Computed values

crystal & method & remark & pressure [GPa] \\
\hline
carbon glass (2.484 g/cc) & r²SCAN+rVV10 & a learned potential made the glass & 3.0 \\
amorphous Si45N39C16 at 2.666 g/cm³ & r²SCAN+rVV10 & a learned potential made the glass & -9.2 \\
SiCN:H glass (24 at.% Si, 31 at.% C, 28 at.% N and 17 at.% H, 2.138 g/cc) & r²SCAN+rVV10 & a learned potential made the glass & -3.5 \\
amorphous C58Si42 at 2.582 g/cm³ & r²SCAN+rVV10 & a learned potential made the glass & -8.3 \\
amorphous C39Si31N30 at 3.157 g/cm³ & r²SCAN+rVV10 & a learned potential made the glass & 9.3 \\
SiN$_{0.562}$ glass (2.281 g/cc) & r²SCAN+rVV10 & a learned potential made the glass & -5.0 \\
amorphous Si86N14 at 2.344 g/cm³ & r²SCAN+rVV10 & a learned potential made the glass & -1.3 \\
SiNOH glass (atomic ratio Si:N:O:H = 62:7:7:24, 2.322 g/cc) & r²SCAN+rVV10 & a learned potential made the glass & 4.5 \\
SiC:H glass (8 at.% Si, 66 at.% C and 26 at.% H, 2.274 g/cc) & r²SCAN+rVV10 & a learned potential made the glass & 8.0 \\
C:H glass (81 at.% C and 19 at.% H, 3.125 g/cc) & r²SCAN+rVV10 & a learned potential made the glass; the glass is under strong stress & 36.6 \\
SiC:H glass (25 at.% Si, 48 at.% C and 27 at.% H, 2.115 g/cc) & r²SCAN+rVV10 & a learned potential made the glass & -2.4 \\
SiB$_{0.5}$C$_{3.562}$N$_{1.188}$ glass (2.788 g/cc) & r²SCAN+rVV10 & a learned potential made the glass; the alloy has partly unmixed & 3.1 \\
SiCN:H glass (9 at.% Si, 63 at.% C, 6 at.% N and 22 at.% H, 2.760 g/cc) & r²SCAN+rVV10 & a learned potential made the glass; the glass is under strong stress & 17.3 \\
amorphous C63H22Si8N7 at 1.987 g/cm³ & r²SCAN+rVV10 & a learned potential made the glass & 0.6 \\
amorphous N38H30B17Si15 at 2.367 g/cm³ & r²SCAN+rVV10 & a learned potential made the glass & 4.9 \\
SiBN:H glass (16 at.% Si, 36 at.% B, 27 at.% N and 21 at.% H, 2.786 g/cc) & r²SCAN+rVV10 & a learned potential made the glass; the glass is under strong stress & 13.3 \\
SiN$_{1.083}$ glass (2.539 g/cc) & r²SCAN+rVV10 & a learned potential made the glass & -5.9 \\
Si:H glass (72 at.% Si and 28 at.% H, 2.260 g/cc) & r²SCAN+rVV10 & a learned potential made the glass & 5.7 \\
amorphous C44Si36H20 at 2.317 g/cm³ & r²SCAN+rVV10 & a learned potential made the glass & -5.6 \\
amorphous C80B15Si5 at 2.995 g/cm³ & r²SCAN+rVV10 & a learned potential made the glass & 5.5 \\
B$_2$C$_3$ glass (2.356 g/cc) & r²SCAN+rVV10 & a learned potential made the glass & -1.4 \\
amorphous H50Si50 at 2.073 g/cm³ & r²SCAN+rVV10 & a learned potential made the glass & 9.0 \\
BCN glass (atomic ratio B:C:N = 35:56:9, 2.720 g/cc) & r²SCAN+rVV10 & a learned potential made the glass & 5.2 \\
SiC:H glass (63 at.% Si, 23 at.% C and 14 at.% H, 2.222 g/cc) & r²SCAN+rVV10 & a learned potential made the glass & -3.6 \\